| crystal | space group | system | theory | remark | result |
|---|---|---|---|---|---|
| hexagonal Ta3V2CN4 | P-6m2 | - | r2SCAN meta-GGA | - | lattice constant a 2.893 Å; lattice constant c 13.90 Å |
| trigonal SrAg4Zn | P3m1 | - | r2SCAN meta-GGA | - | lattice constant a 5.748 Å; lattice constant c 4.416 Å |
| ε-Ti2N | P42/mnm | In at the Ti position (InTi), 1/16 substitution | rev-vdW-DF2 | - | density of states within about 0.4 eV of the Fermi level 0.561 states/eV per atom |
| tetragonal TiPd2 | I4/mmm | Ta at the Pd position (TaPd), 1/18 substitution | r2SCAN meta-GGA | - | density of states within about 0.4 eV of the Fermi level 0.668 states/eV per atom |
| tetragonal Ag12Ga3Sn | P4/mmm | Si at the Ga position (SiGa) (site 2 of 2), 1/6 substitution | DFT-LDA | doubtful: it includes the strain energy of another functional's geometry | substitution energy 0.65 eV |
| Y3AgZn2 | P4/mmm | (110) surface, 5.0 Å film | r2SCAN+D3(BJ) | - | density of states within about 0.2 eV of the Fermi level 1.225 states/eV per atom |
| D022 TaAl3 | I4/mmm | Pd at the Al position (PdAl) (site 2 of 2), 1/27 substitution | GGA-PBEsol | doubtful | substitution energy -0.51 eV |
| BaNbO3 | P63/mmc | V substituting for Nb, 1 in 8 | HSE06 hybrid DFT | doubtful: the moment doesn't fit the electron count, so bands are partly filled on this k-mesh | calculated widest gap near the Fermi level 1.760 eV; calculated gap between filled and empty levels 0.000 eV; net spin moment of the cell 3 μB; largest spin moment on one atom 2.101 μB |
| orthorhombic CdHg4Zn2Te7 | Imm2 | Se at the Te position (SeTe) (site 3 of 7), 1/14 substitution | GGA-PBEsol | - | substitution energy -0.23 eV |
| triclinic Ga4Al3AsSb6 | P1 | neutral Ga vacancy defect (VGa) (site 4 of 4), 42 atoms per supercell | r2SCAN meta-GGA | doubtful: the moment doesn't fit the electron count, so bands are partly filled on this k-mesh | net spin moment of the cell 1.217 μB; largest spin moment on one atom 0.139 μB |
| orthorhombic CrRu3(001) surface | Pmmn | d_slab = 4.6 Å | GGA-PBEsol | - | work function 4.94 eV |
| orthorhombic TaNi5(100) surface | Cmmm | d_slab = 3.6 Å | HSE06 hybrid DFT | - | calculated band gap 0.00 eV |
| tetragonal Ca2PdAu | P4/mmm | neutral H interstitial (H_i), 32-atom supercell, referenced to the pure elements | TM | doubtful: it includes the strain energy of another functional's geometry | formation energy -0.38 eV |
| monoclinic AsS | C2/m | neutral S vacancy defect (VS), 36 atoms per supercell | HSE06+D3(BJ) | - | density of states within about 0.4 eV of the Fermi level 0.122 states/eV per atom |
| A15 V3Ir | - | - | M06-SX | - | density of states within about 0.4 eV of the Fermi level 0.311 states/eV per atom |
| orthorhombic WPt3 | Pmmn | neutral W-on-Pt antisite defect (WPt) (site 2 of 2), 32-atom cell, W-rich growth conditions | GGA-PBEsol | - | formation energy 0.09 eV |